DFT results

| Compound | Space group | Case | Functional | Remark | Result |
|---|---|---|---|---|---|
| Bi2Sb2SeSTe4 | Cm | - | r2SCAN+rVV10 | - | calculated energy gap 0.7 eV |
| ScInAlN3 | Imm2 | (010) surface, 8.9 Å film | GGA-PBEsol | - | ionisation energy 4.4 eV |
| Mg4ZnO5 | C2/m | - | rigid-ion Morse (force field) | - | bulk modulus 172 GPa |
| TaRu2Al (110) | P4/mmm | t_film = 6.5 Å | GGA-PBEsol | - | surface energy σ 2.7 J m⁻² |
| Cu2GeSe3 | Cm | substitutional Sb impurity at the Ge site (SbGe), 1 out of 5 | PET-OMat-S (machine-learned potential) | - | substitution energy E_sub 0.6 eV |
| TiSnS4 | - | thin (110)-oriented layer, thickness ≈ 8 Å, indices referred to the ordered cell, Se substituted for the outermost S | GGA-PBEsol | - | mean distance to the closest neighbouring atom 2.403 angstrom; height difference Δz between the highest and lowest atoms 5.957 angstrom; shortest interatomic distance between a substituted site and the remainder of the film 2.485 angstrom |
| InGaCuO4 | R3m | neutral vacant O site (VO) (next to 1 Ga), relative to the pure elements, supercell of 28 atoms | r²SCAN | doubtful: it includes the strain energy of another functional's geometry | formation energy 4.0 eV |
| BN | P-6m2 | neutral vacant N site (VN) (site 2 of 2), 48 atoms per supercell | LDA | doubtful: the moment doesn't fit the electron count, so bands are partly filled on this k-mesh | total spin magnetic moment of the cell 0.756 μ_B; maximum local spin moment 0.031 μ_B |